Calculated properties

Pt at the Σ3 (112)[1-10] symmetric tilt grain boundary in fcc Cu, one solute atom per 0.63 nm² by RPBE (remark: only its sign in r2SCAN was checked against measurements) -> Rice-Wang change in the work of separation per solute atom (negative if embrittling) (solute left where the cleavage finds it) 0.09 eV
Au at the Σ3 (112)[1-10] symmetric tilt grain boundary in bcc Mo, one solute atom per 0.73 nm² by DFT (r2SCAN) (remark: only its sign was checked against measurements) -> Rice-Wang change in the work of separation per solute atom (negative if embrittling) (solute at its most stable site on either fracture surface) -1.57 eV, change in the work of separation per area (solute at its most stable site on either fracture surface) -0.34 J/m²